[r2SCAN on HSE06 geometries] c-Si, (C_Si–S_Si) defect complex, charge +1, spin 1/2, about C3v symmetry, nucleus: Si with 4 Si at 2.34 to 2.41 Å, 3.75 Å from the atom with the most spin, mean of 6 alike (remark: sensitive to the k-mesh): Voronoi atomic spin population ρ = 0.013 electrons
[PBEsol on HSE06 geometries] 4H-SiC, Bᵢ center, 4H polytype, charge +2, spin 1/2, about C3v symmetry, nucleus: Si with 4 C at 1.87 to 2.02 Å, 3.67 Å from the atom with the most spin, mean of 3 alike: Voronoi atomic spin population ρ = 0.018 electrons